First-principles data

We ran r2SCAN on triclinic Al28In7As12S2Sb21 (P1, #1) (far configuration) and found that its shortest S···S pair distance d_min is 8.346 angstrom.